Calculated properties

Formula	Space group	System	Functional	Remark	Result
amorphous indium-gallium oxide (2:1 In:Ga)	-	O atom (bonded to 4 In; 3.71 Å from the defect) at an O vacancy holding two H (charge +2; as one H on metal and a hydroxyl; the missing O was bonded to 1 In and 2 Ga; nearest metals Ga at 2.0 Å, Ga at 2.1 Å, In at 2.4 Å, In at 3.0 Å and Ga at 3.7 Å)	r²SCAN	not checked against measurements; a learned potential made the glass; without the cell's charged background, about 0.2 eV higher per unit of positive charge; with the core hole its sign may differ	initial-state O 1s binding-energy shift (relative to its element's mean in the defect-free film) 0.10 eV; initial-state O 1s binding-energy shift (relative to the same atom without the defect) 0.12 eV
monoclinic zirconia	-	Zr-site Al paired with Zr-site La, charge -1, spin 1/2, about C1 symmetry, nucleus: Al with 6 O at 1.86 to 2.16 Å, part of the defect, 1.88 Å from the atom with the most spin	DD-PBE0 on HSE06 geometries	this charge is never the stable one; the isotropic part lacks core polarization	isotropic ²⁷Al hyperfine coupling a -12.0 MHz; axial ²⁷Al hyperfine coupling b (A∥ = a + 2b) 0.85 MHz
HfO$_2$ (hafnium oxide)	Pca2$_1$, no. 29	O-site C paired with Hf-site Mg, charge +1, spin 1/2, on the O site with 3 Hf at a mean 2.10 Å, about C1 symmetry, nucleus: O with 1 C at 1.39 Å, 1 Mg at 2.13 Å and 2 Hf at 2.29 to 2.64 Å, 1.39 Å from the atom with the most spin	DD-PBE0 on HSE06 geometries	the electron may be partly the host's own	isotropic ¹⁷O hyperfine coupling a -17.6 MHz; axial ¹⁷O hyperfine coupling b (A∥ = a + 2b) -20.2 MHz; quadrupole coupling eQVzz/h of ¹⁷O -7.47 MHz; net spin on the atom (in its Voronoi cell) 0.113 electrons
amorphous SiO2 with 4.1 OH per nm²	-	band of the O-H stretch of hydrogen-bonded OH bonded to Si (one mode per cell) at the reacting site after the step O-H* + O-Si(nPr)Cl2* → (O)2Si(nPr)Cl* + HCl (earlier: Si(nPr)Cl3 binds at O-H and loses Cl as HCl), 1.5 nm² cell	rev-vdW-DF2	not checked against measurements; one small patch, and a learned potential made the glass; the product may have lower forms	infrared intensity (per cell, field normal to the surface) 6.9 km/mol
gas-phase protolysis Mo(CH2CHCH2)Cp(CO)2 + HN(CH3)2 → Mo(N(CH3)2)Cp(CO)2 + CH3CHCH2	-	-	ωB97X-D3(BJ)	-	reaction entropy at 298 K and 1 bar 17.9 J/(mol K); zero-point contribution to the reaction enthalpy -6.5 kJ/mol
cleavage of the Si–N bond of the silicon nitride cluster model Si(NH$_2$)$_2$(OH)-NHSiH$_3$ by HF in aqueous solution	-	1 further explicit water, etchant at 1 mol/L, associative path	PBE0-D3(BJ)/SMD//B3LYP-D4	this method missed its lab check	Gibbs energy of the reactant complex relative to the separated reactants (25 °C) -3.2 kJ/mol; Gibbs energy of the first transition state relative to the separated reactants (Si-F forms, 25 °C) 17.9 kJ/mol; Gibbs energy of the first intermediate relative to the separated reactants (adduct, 25 °C) -53.6 kJ/mol; Gibbs energy of the second transition state relative to the separated reactants (2 H transfers, 25 °C) 15.0 kJ/mol; Gibbs energy of the second intermediate relative to the separated reactants (adduct, 25 °C) -1.6 kJ/mol; Gibbs energy of the third transition state relative to the separated reactants (Si-N breaks, 25 °C) 7.8 kJ/mol
substitutional Co on the Si sublattice at the (211) twin boundary in C11b WSi$_2$	-	most stable site, one solute atom per 0.85 nm²	r²SCAN	may not be fully relaxed	shortest Co-Si distance from the solute 2.18 Å; shortest Co-W distance from the solute 2.59 Å; Bader charge of the Co solute -1.05 e; Hirshfeld magnetic moment of the Co solute 0.00 μB; Voronoi volume of the Co solute 12.4 Å³
amorphous gallium-zinc oxide (5:1 Ga:Zn)	-	Ga atom (bonded to 4 O; 2.31 Å from the defect) at interstitial H (charge +1; as a hydroxyl; nearest metals Ga at 2.3 Å, Ga at 2.5 Å, Zn at 2.6 Å, Ga at 2.6 Å and Zn at 3.1 Å)	LAK on r2SCAN geometries	such values missed their lab check; a learned potential made the glass	quadrupole coupling C_Q of ⁷¹Ga -24.3 MHz
gas-phase dissociative ionization e⁻ + CoCp(SMe2) → Co(SMe2)⁺ + Cp + 2 e⁻	-	-	r2SCAN-D4//ωB97X-D3(BJ)	not checked against measurements	thermochemical threshold energy at 0 K 9.66 eV
bare Co(0001)	-	surface Co atom (bonded to 9 Co, and to C and W of the adsorbate; 0.1 Å above the adsorbate-free surface's top heavy atom; one of 2 alike) beside intact adsorbed W(CO)6, coverage 1.19 per nm²	r2SCAN ΔSCF on r2SCAN+rVV10 geometries	its lab check passed, but had no case like this; at best metastable, as a reacted form is lower; about the mean of a spin-split line	core-level Co 2p3/2 binding-energy shift (relative to the substrate's own line) 0.08 eV; initial-state part of the Co 2p3/2 shift (relative to the substrate's own line) -0.12 eV; final-state (screening) part of the Co 2p3/2 shift (relative to the substrate's own line) 0.20 eV
diffusion of subsurface O toward the Al/Ru-terminated RuAl(110) surface	-	the most weakly bound atom of an adsorbed layer of 5.3 O atoms/nm² (4 per cell), with the others left on the surface, from its most stable site 2.15 to 4.3 Å deep to that up to 2.15 Å deep	rev-vdW-DF2 + harmonic transition-state theory	not checked against measurements	log10 of the rate constant in s⁻¹ (200 °C) 1.5; log10 of the rate constant in s⁻¹ (300 °C) 3.5; log10 of the rate constant in s⁻¹ (400 °C) 4.9
initially bare Mo(110), then modified (added Cl: 4.8 per nm²)	-	recoil ejection of Cl from the surface, kick along the outward normal to the Cl atom, which has 3 Cl-Mo bonds to the surface and lies 0.01 Å below the highest atom, 0.84 nm² cell at 0 K	r2SCAN+rVV10 on r2SCAN geometries	the same calculation in r2SCAN missed its lab check on differences between elements' cohesive energies	frozen-atom removal energy (to take neutral Cl far away with every atom frozen) 4.68 eV
CH$_3$NCH$_2$ adsorbed on the Si-terminated TaSi$_2$(10$\bar{1}$2) surface precovered with 11.8 Si atoms/nm²	-	1.53 nm² cell	rev-vdW-DF2	-	net Bader charge on the adsorbate -1.30 e; work function change on adsorption -0.43 eV; highest harmonic wavenumber of the adsorbate 3002 cm-1
Mn_1 on Cu(110)	-	-	r2SCAN+rVV10	-	distance to the nearest Cu atom (at the easiest hop's saddle) 2.38 Å; height above the clean surface's outermost atom (at the easiest hop's saddle) 1.25 Å; Bader charge (at the easiest hop's saddle) 0.61 e; magnitude of its Hirshfeld spin moment (at the easiest hop's saddle) 4.68 μB
W migration along the coincidence-lattice interface of Rh(111) with Si-terminated 3C-SiC(111)	-	matched at 4:3 surface cells, rotated by 30°, SiC strained by 0.7% and 0.7%	RPBE	the same calculation in r2SCAN missed its lab check; an idealized interface	activation energy including any defect formation (along [-101]) 3.47 eV; activation energy including any defect formation (along [1-21]) 3.47 eV; activation energy in the easiest direction minus the bulk's -0.43 eV; activation energy in the easiest direction minus the bulk's, plus the segregation energy -0.51 eV
CoSi (cobalt monosilicide)	P2$_1$3, no. 198	B20 structure, in tension along [111], other stresses relaxed	RPBE	not checked against measurements	engineering tensile strain at the peak stress 25 %